When C4H3ClO4 in P21/c is calculated with r2SCAN+rVV10, the hole mass (along b) is 4.6 m_e, the hole mass (at 18° from a) is 13 m_e and the hole mass (at 18° from the normal to the ab plane) is 41 m_e. When Ba4SiAs4 in P4_2/nmc is calculated with r2SCAN+rVV10, the electron density of states mass is 0.81 m_e, the effective density of conduction states at 300 K is 1.8e+19 per cm³, the distance to the next conduction band is 0.36 eV, the hole mass is 0.89 m_e, the hole density of states mass is 1.4 m_e and the effective density of valence states at 300 K is 4.1e+19 per cm³.